Formula & Space group & Case & lab value & Functional & Result \\
\hline
Ca$_{2}$OSnSr & P4/mmm & - & - & r²SCAN & density 4.18 g/cm³; cohesive energy 4.16 eV/atom; states at Fermi level 0.005 per eV per atom \\
NbP & I41md & - & density = 6.5 g/cm³ (tetragonal, 298 K) & r²SCAN & density 6.44 g/cm³; energy above competing phases -166 meV/atom; cohesive energy 6.02 eV/atom; states at Fermi level 0.05 per eV per atom \\
AlAu$_{6}$CV$_{2}$ & P2/m & no spin & - & r²SCAN & density 14.39 g/cm³; cohesive energy 4.37 eV/atom; states at Fermi level 0.45 per eV per atom \\
B$_{6}$Nb$_{2}$Zr & P6/mmm & - & - & r²SCAN & density 6.60 g/cm³; energy above competing phases 7 meV/atom; cohesive energy 7.04 eV/atom; states at Fermi level 0.25 per eV per atom \\